{"formula": "substitutional As at the Si dangling-bond site (three N neighbours) near the interface between Si3N4 and the polar faces of GaN", "case": "amorphous Si3N4 on GaN(000-1) (N face), interface no. 2, 1.0 Å from the interface into the Si3N4", "xc": "r2SCAN", "remark": "one site in one model; one charge is only metastable; includes a wider rearrangement of the stack; the same calculation in HSE06 missed its lab check", "(0/-2) charge transition level above the VBM of GaN [eV]": 2.76}